Calculated properties

HISS gives Sn3GeSi (R3m) (+5.4% shear strain between [1-100] and [0001]) a theoretical band gap of 0.23 eV.